Simulation summary

- Li3Mg5PbBi3 (#160): DFT (r2SCAN) shear modulus 27 GPa, Young's modulus 65 GPa
- Cu2HgIn2S5 (#20): derived from HSE06, and from the study of doping limits (r2SCAN+rVV10, against HSE06's band edges) span between the two doping limits 0.38 eV
- ceria (CeO2), (111) slab: DFT (r2SCAN) surface energy 0.86 J/m²; vs measured: CeO2 (Fm-3m): mean surface energy 1.16 J/m² (surface enthalpy, anhydrous surface, averaged over facets, calorimetry on nanoparticles)
- IrCuAl2 (#67): r2SCAN+rVV10 elongation of the equilibrium shape 1.08, flatness of the equilibrium shape 1.1, share of the equilibrium shape on its main form of face 34 %, mean surface energy of the equilibrium shape 2.16 J/m², formation energy of a 5 nm particle -0.479 eV per atom, sphericity of the equilibrium shape 0.95
- Zr2Ni2Ag (#127): DFT (r2SCAN) bulk modulus 143 GPa
- MgCo (#227), (111) slab: DFT (r2SCAN) (remark: on (111), with the saddle 0.40 eV below the gas) barrier to splitting gaseous H2O in r2SCAN 0.00 eV
- Cd2GeSiP4 (#82), H interstitial: the study of a defect (r2SCAN, against HSE06's band edges) defect's formation energy in mid-gap, under the growth that favours it 1.56 eV
- ordered Hg0.75Cd0.25Te (#215), (310) slab: r2SCAN+rVV10 surface energy 0.35 J/m²